| Compound | Symmetry | System | Method | Result | measured |
|---|---|---|---|---|---|
| Zn3CdTe2Se2 | Cmm2, no. 35 | Sb substitutional on Cd, site fraction 1/4 | r2SCAN | a 8.395 Å; lattice parameter b 8.718 Å; cell parameter along the c axis 5.964 Å; average nearest-neighbor distance at the 4-coordinate dopant site 2.909 Å; volumetric strain based on volume per atom 0.726 % | - |
| InGaAl2N4 (indium gallium aluminum nitride) | Cm, no. 8 | - | PBE | a 11.95 Å; lattice parameter b 3.253 Å; cell parameter along the c axis 5.660 Å; β (conventional cell) 117.7 ° | - |
| cubic PdSe2 | - | S substitutional on Se, site fraction 1/16 | PBE | a 6.250 Å; average nearest-neighbor distance at the 4-coordinate dopant site 2.503 Å; volumetric strain based on volume per atom -0.862 % | - |
| ScIn3N4 (scandium indium nitride) | Pm, no. 6 | Hf substitutional on Sc, site fraction 1/4 | r2SCAN | a 5.669 Å; lattice parameter b 3.558 Å; cell parameter along the c axis 6.137 Å; average nearest-neighbor distance at the 4-coordinate dopant site 2.064 Å; volumetric strain based on volume per atom 0.818 % | - |
| Pt2S2TeSe | - | sheet | PBEsol | a 3.679 Å; average nearest-neighbor distance 2.462 Å; geometric thickness (center to center of the outermost atoms) 2.721 Å; average distance from Se to its 3 nearest neighbors 2.467 Å; average distance from Te to its 3 nearest neighbors 2.607 Å | - |
| In5P2Sb3 | Imm2, no. 44 | - | r2SCAN | a 4.455 Å; lattice parameter b 22.23 Å; cell parameter along the c axis 6.280 Å; D_calc 5.348 g cm⁻³; average nearest-neighbor distance 2.649 Å; average distance from In to its 4 nearest neighbors 2.729 Å | - |
| TiSi3C4 | P-4m2 | - | PBEsol | a 3.133 Å; cell parameter along the c axis 8.990 Å | - |
| SnSiGe2 | P-4m2, no. 115 | As substitutional on Ge, site fraction 1/16 | r2SCAN | a 4.130 Å; cell parameter along the c axis 5.851 Å; average nearest-neighbor distance at the 4-coordinate dopant site 2.579 Å; volumetric strain based on volume per atom 0.747 % | - |
| SnSi5 (tin silicide) | Amm2, no. 38 | - | PBE | a 6.564 Å; lattice parameter b 3.975 Å; cell parameter along the c axis 20.82 Å; D_calc 3.168 g cm⁻³; average nearest-neighbor distance 2.398 Å; average distance from Sn to its 4 nearest neighbors 2.620 Å | - |
| Y2CaSe4 | I41/amd | - | PBE | a 8.505 Å; cell parameter along the c axis 12.02 Å | - |
| GaAlP2 (gallium aluminum phosphide) | P-4m2, no. 115 | Zn substitutional on Ga, site fraction 1/8 | r2SCAN | a 3.861 Å; cell parameter along the c axis 5.456 Å; average nearest-neighbor distance at the 4-coordinate dopant site 2.362 Å; volumetric strain based on volume per atom -0.152 % | - |
| SnGeS2Se2 | Pm, no. 6 | - | PBE+D3(BJ) | a 5.868 Å; lattice parameter b 3.635 Å; cell parameter along the c axis 6.309 Å; D_calc 5.102 g cm⁻³; average nearest-neighbor distance 2.528 Å; β (conventional cell) 90.10 ° | - |
| chalcopyrite AgAlSe2 | - | Sn substitutional on Al, site fraction 1/8 | PBE | a 6.053 Å; cell parameter along the c axis 11.32 Å; average nearest-neighbor distance at the 4-coordinate dopant site 2.723 Å; volumetric strain based on volume per atom 2.622 % | - |
| MoN (molybdenum nitride) | P63/mmc, no. 194 | - | PBE | a 2.857 Å; cell parameter along the c axis 11.40 Å; D_calc 9.065 g cm⁻³; average nearest-neighbor distance 2.164 Å; min. internuclear distance 2.147 Å | MoN (hexagonal): density = 9.18 g/cm³ (theoretical density) |
| intermetallic InBi | - | (100) film, with a thickness of about 10 Å | PBE | a 4.949 Å; lattice parameter b 5.083 Å; average nearest-neighbor distance 3.165 Å; geometric thickness (center to center of the outermost atoms) 7.341 Å | - |
| intermetallic Fe2Co3Ni3 | Pmmm, no. 47 | Mn substitutional on Ni (site 3 of 3), 16.7% Mn substitution | PBE | a 3.563 Å; lattice parameter b 3.490 Å; cell parameter along the c axis 7.235 Å; average nearest-neighbor distance at the 12-coordinate dopant site 2.542 Å; volumetric strain based on volume per atom 1.323 % | - |
| Cd8S4Te3Se | P3m1, no. 156 | P substitutional on S (site 2 of 2), 25% P substitution | PBE | a 8.688 Å; cell parameter along the c axis 7.344 Å; average nearest-neighbor distance at the 4-coordinate dopant site 2.520 Å; volumetric strain based on volume per atom -0.571 % | - |
| Zn2SSe | P3m1, no. 156 | - | LDA | a 3.828 Å; cell parameter along the c axis 12.55 Å; D_calc 5.040 g cm⁻³; average nearest-neighbor distance 2.327 Å; min. internuclear distance 2.282 Å | - |
| WMoS4 (tungsten molybdenum sulfide) | P-6m2, no. 187 | As substitutional on S (next to 3 W), doped with 6.25% arsenic and biaxially strained by -3% in the (0001) plane | PBE+D3(BJ) | a 3.056 Å; cell parameter along the c axis 12.23 Å; average nearest-neighbor distance at the 3-coordinate dopant site 2.566 Å; volumetric strain based on volume per atom 0.074 % | - |
| intermetallic WNb | - | (100) film, with a thickness of about 10 Å | LDA | a 4.493 Å; lattice parameter b 4.517 Å; average nearest-neighbor distance 2.670 Å; geometric thickness (center to center of the outermost atoms) 7.865 Å | - |
| intermetallic Au2CdInSn | P-6m2, no. 187 | Ag substitutional on In (site 2 of 2), 16.7% Ag substitution | PBEsol | a 4.383 Å; cell parameter along the c axis 13.37 Å; average nearest-neighbor distance at the 6-coordinate dopant site 2.909 Å; volumetric strain based on volume per atom -0.435 % | - |
| HfTi2N3 (hafnium titanium nitride) | P-3m1, no. 164 | Na substitutional on Hf, site fraction 1/4 | r2SCAN | a 3.075 Å; cell parameter along the c axis 7.457 Å; average nearest-neighbor distance at the 6-coordinate dopant site 2.270 Å; volumetric strain based on volume per atom -0.646 % | - |
| Ta2NbN3 (tantalum niobium nitride) | P-6, no. 174 | Ti substitutional on Nb, 25% Ti substitution | PBEsol | a 5.176 Å; cell parameter along the c axis 2.883 Å; average nearest-neighbor distance at the 6-coordinate dopant site 2.141 Å; volumetric strain based on volume per atom -0.863 % | - |
| Ga3AlP3Sb | Cm, no. 8 | - | PBE | a 6.946 Å; lattice parameter b 4.017 Å; cell parameter along the c axis 13.37 Å; D_calc 4.075 g cm⁻³; average nearest-neighbor distance 2.415 Å; average distance from P to its 4 nearest neighbors 2.421 Å | - |